Computed values

LaGaGeO5 (P-1) by HSE06 -> computed smallest valence-to-conduction band separation at the same k-point 5.07 eV
KMn2FeO6 (C2/m) by r2SCAN+U -> computed smallest valence-to-conduction band separation at the same k-point 2.73 eV